{"formula": "VNbC2", "sg": "R-3m, No. 166", "case": "neutral vanadium-on-Nb antisite defect, 28-atom supercell, referenced to the pure elements", "xc": "LAK", "remark": "doubtful: it includes the strain energy of another functional's geometry", "formation enthalpy [eV]": -0.13}
{"formula": "HfPtS2Se2", "sg": "Pm, No. 6", "case": "neutral Pt-on-Hf antisite defect, 24-atom supercell, referenced to the pure elements", "xc": "LDA", "remark": "doubtful: it includes the strain energy of another functional's geometry", "formation enthalpy [eV]": 3.46}
{"formula": "CuAu-ordered Ga2AsSb", "sg": "P-4m2", "case": "neutral Ga vacancy, 32-atom cell, from the pure elements", "xc": "PBE", "remark": "doubtful: it includes the strain energy of another functional's geometry", "formation enthalpy [eV]": 1.79}
{"formula": "GaAl3As4", "sg": "Amm2", "case": "neutral Al-on-Ga antisite, 64-atom cell, from the pure elements", "xc": "PBEsol", "formation enthalpy [eV]": -0.26}
{"formula": "Sb4AsTe4Br", "case": "neutral Sb monovacancy (site 4 of 4) in a sheet, 20-atom supercell, referenced to the pure elements", "xc": "PBEsol", "formation enthalpy [eV]": 1.25}
{"formula": "Sn2GeSiO8", "sg": "C2/m, No. 12", "case": "neutral Ge-on-Sn antisite defect, 36-atom supercell, referenced to the pure elements", "xc": "RPBE", "remark": "doubtful: it includes the strain energy of another functional's geometry", "formation enthalpy [eV]": -0.69}
{"formula": "Na4MnN2S", "sg": "P4/mmm", "case": "neutral S-on-N antisite, 32-atom cell, from the pure elements", "xc": "PBEsol", "formation enthalpy [eV]": -0.93}
{"formula": "zinc orthosilicate", "sg": "I-42d, No. 122", "case": "neutral interstitial Cu, 28-atom supercell, referenced to the pure elements", "xc": "PBE", "formation enthalpy [eV]": 3.88}
{"formula": "Nb3Ir", "sg": "Pm-3n", "case": "neutral Ir vacancy, 32-atom cell, Nb-rich", "xc": "r2SCAN", "formation enthalpy [eV]": 3.62}
{"formula": "Ti3HfCN3", "sg": "R3m, No. 160", "case": "neutral N monovacancy (site 3 of 3), in-plane strain: +4.5% biaxial, plane: (0001), cell size: 32 atoms, μ_i = μ_i(pure element)", "xc": "r2SCAN", "formation enthalpy [eV]": 3.22}
{"formula": "covellite cupric sulfide", "case": "neutral S monovacancy (4-fold site), 36-atom cell, S-rich growth conditions", "xc": "LDA", "remark": "doubtful: it includes the strain energy of another functional's geometry", "formation enthalpy [eV]": 3.04}
{"formula": "Ge4SnC3", "sg": "P3m1, No. 156", "case": "neutral C monovacancy (site 3 of 3), 32-atom supercell, referenced to the pure elements", "xc": "PBE", "remark": "doubtful", "formation enthalpy [eV]": 0.18}